Task: estimate the HSE06 ΔSCF on r2SCAN+rVV10 geometries result for a surface Hf atom (bonded to 6 O, and to F of the adsorbate; 1.0 Å below the adsorbate-free surface's top heavy atom; one of 2 alike) beside intact adsorbed MoF6 on clean (001) face of HfO2 in the monoclinic phase (adsorption density 0.95 nm⁻²) (remark: its lab check passed, but had no case like this; the surface is metastable, as it has a lower form; partly dissociated, with a bond stretched by over 18%; its calibration, in a metal, may not carry over; at best metastable, as a reacted form is lower; a bond of the surface opens; less sure for a transition metal in a compound).
Answer: Hf 4f7/2 core ionization energy (relative to the vacuum level of the surface with no adsorbate, calibrated using one experimental peak) 22.11 eV